Simulation summary

monoclinic Ca3Ni2Ga3 (space group C2/m) | r2SCAN+rVV10 | average DOS within approximately ±0.2 eV of the Fermi level: 0.471 states/eV per atom
cubic NbCo4Ag (space group F-43m) | DFT-HSE06 | average DOS within approximately ±0.4 eV of the Fermi level: 0.515 states/eV per atom | spin polarization near E_F: -40.06 % | maximum local spin moment: 1.968 μ_B
orthorhombic Ag5Se2S (space group Imm2), (100)-oriented surface, 6.6 Å film | DFT-HSE06 | calculated E_gap: 0.00 eV
Ca3Ir2Ge4 (space group C2/m), Co substituting for Ir, 1 in 8 | vdW-DF2 | average DOS within approximately ±0.4 eV of the Fermi level: 0.454 states/eV per atom
tetragonal Ag12Ga3Sn (space group P4/mmm), Li_Ga (site 2 of 2), 1 in 6 | DFT (LDA) (remark: doubtful: the k-mesh, or the interpolation on it, may be too coarse) | average DOS within approximately ±0.4 eV of the Fermi level: 0.336 states/eV per atom
trigonal RhPd2In6 (space group P-3m1), (10-10)-oriented surface, 7.8 Å film | DFT-HSE06 | calculated E_gap: 0.00 eV
tetragonal Ti3Co2Cu (space group P4/mmm) | EAM (force field) | lowest Γ-point phonon frequency excluding acoustic modes (imaginary reported as negative): 127.7 cm⁻¹
cubic Sc3AlO (space group Pm-3m), Ge_Al, 1 in 8 | DFT-r2SCAN | substitutional energy: -0.25 eV
trigonal CsVS2O8 (space group P-3), neutral vanadium antisite on the sulfur site, 36-atom cell | HISS | calculated HOMO-LUMO gap: 0.775 eV | M_tot per cell: 5 μ_B | maximum local spin moment: 1.343 μ_B
hexagonal Hf5In (space group P-62m) | DFT-HSE06 | calculated E_gap: 0.00 eV
CuAl2-type AgIn2 | PET-OMat-S (machine-learned potential) | C44: 7.33 GPa | Voigt-Reuss-Hill Poisson ratio ν_VRH: 0.418 | polycrystalline longitudinal elastic wave velocity v_l: 2.774 km/s | speed of sound (shear waves, polycrystal): 1.042 km/s | Debye temperature derived from elastic moduli: 123.1 K
tetragonal TiAl2 (space group I4/mmm) | DFT-r2SCAN | lattice constant a: 2.888 Å | cell length c: 11.48 Å
Y4SiSb2 (space group I-42d), Bi substituting for Sb, 1 in 8 | HSEsol | average DOS within approximately ±0.4 eV of the Fermi level: 0.689 states/eV per atom
orthorhombic Ga2STe2 (space group Imm2), (100)-oriented surface, 8.2 Å film | DFT-PBEsol | ionization potential: 5.40 eV
cubic Al5Se8 (space group F-43m), (001)-oriented surface, 5.2 Å film | DFT-r2SCAN | mean nearest-neighbour distance: 2.430 Å | film thickness measured between the outermost atomic centers: 3.023 Å | separation of the closest pair of atoms: 2.413 Å
cubic Rb6BiAsS8 (space group P-43m) | DFT-r2SCAN | E_f: -0.98 eV atom⁻¹